First-principles data

According to HSE06, Li₂NpSnSe₄ [#10] has a calculated min. direct gap of 0.64 eV. According to r²SCAN+rVV10, RbAuBr4 [P21/c] has a K0 of 14 GPa. According to r²SCAN shifted to the HSE06 gap, PbZrO3 [Pbam] has an E_onset (direct absorption, α = 1/μm) of 3.91 eV, a calculated absorption onset relative to the band gap of 0.06 eV, an E_onset (direct absorption, α = 10/μm) of 4.67 eV, a direct absorption coefficient at 589 nm of 0.00 per μm and a limiting efficiency of a 0.5-micrometre-thick solar cell based on the direct absorption spectrum of 0.1 %. According to r²SCAN shifted to the HSE06 gap, NaAlSeS [#24] has an E_onset (direct absorption, α = 1/μm) of 4.29 eV, a calculated absorption onset relative to the band gap of 0.12 eV, an E_onset (direct absorption, α = 10/μm) of 5.09 eV, a direct absorption coefficient at 589 nm of 0.00 per μm and a limiting efficiency of a 0.5-micrometre-thick solar cell based on the direct absorption spectrum of 0.0 %. At the r2SCAN level, ScRh₄Ge₆ [#121] shows an ε″ (interband, 3 eV) of 18 and an ε″ (interband, 5 eV) of 12. At the r2SCAN level, CdHfGeO5 [C2/c] shows a Bader partial charge averaged over Cd sites of 1.39 e, a Bader partial charge averaged over Hf sites of 2.77 e, a Bader partial charge averaged over Ge sites of 2.47 e and a Bader partial charge averaged over O sites of -1.33 e. According to HSE06, C₁₈H₁₆N₄O [#15] has a calculated bandgap of 3.73 eV. At the r²SCAN+U+rVV10 level, Cr(NH₃)₂HP₂O₇·3H₂O [#2] shows a C45 of -2.7 GPa, a C46 of 0.8 GPa and a C56 of 0.2 GPa. According to r2SCAN, Ba₄Pu₃O₁₀ [#139] has an E_f of -3.24 eV/atom. At the r2SCAN level, RbNaY₂F₈ [#47] shows a cell volume per atom of 14.9 Å3/atom. At the r2SCAN level, Zr₂CoRu [#123] shows a small-sphere absorption in water over the 400–700 nm range of 9.7 μm²/μm³ and a small-sphere absorption in water over the 700–1350 nm range of 6.0 μm²/μm³. At the r2SCAN level, TaRhIr [P63/mmc] shows a resistivity × MFP, worst axis of 20.6 ×10⁻¹⁶ Ω m². According to r2SCAN, Nb14VPt [P4/mmm] has a magnitude of the spin contribution to the vanadium magnetic moment in the presence of SOC of 1.32 μB. According to r²SCAN+rVV10, Li₂PbGeTe₄ [#8] has a Bader partial charge averaged over Li sites of 0.88 e, a Bader partial charge averaged over Pb sites of 0.82 e, a Bader partial charge averaged over Ge sites of 0.46 e and a Bader partial charge averaged over Te sites of -0.76 e. According to r²SCAN+rVV10, Cs5AgBi2 [R-3m] has a formation energy relative to the convex hull of 0.0 meV atom⁻¹, an atomisation energy per atom of 2.01 eV/atom, a density of 5.29 g cm⁻³ and an E_form (SOC) of -0.485 eV/atom. At the r2SCAN level, Li₈InO₆ [#148] shows a Bader partial charge averaged over Li sites of 0.88 e, a Bader partial charge averaged over In sites of 1.88 e and a Bader partial charge averaged over O sites of -1.49 e.